Computed values

* the reaction Ta(CH3)2Cl2* → Ta(CH3)2Cl* + Cl* on Si-terminated TaSi2(10-12): RPBE//rev-vdW-DF2 (remark: the surface itself rearranges) barrier height from the adsorbed reactant to the transition state 0.61 eV